InPtZrLi (F$\bar{4}$3m) / r²SCAN / magnetic moment 0.00 μB per atom